First-principles data

At the HSE06+D3(BJ) level, ZnSnSe2 [R3m] (at 1 GPa) shows an atomic volume of 25.2 Å³ per atom.
At the hybrid DFT (HSE06) level, CdZnGe2Bi4 [I-4] (-4.5% biaxial strain in the (001) plane, other dimensions held) shows a theoretical band gap of 0.00 eV.
According to DFT (r2SCAN), SnAgBaNaS4 [I-4] (at 3 GPa) has a lattice parameter a of 7.020 Å, a lattice constant c of 7.846 Å, a density of 4.425 g/cm³, an average nearest-neighbor distance of 2.550 Å, a minimum distance from Ba to its nearest neighbors of 3.257 Å and a longest Ba bond length in the first coordination shell of 3.276 Å.
At the DFT-PBEsol level, AgCuMg2Ba2 [Imma] shows a bulk modulus B0 of 22 GPa.